First-principles data

r2SCAN+U predicts that trigonal Ba₄FeRh₂O₉ [P321] has a magnetisation of 0.096 T.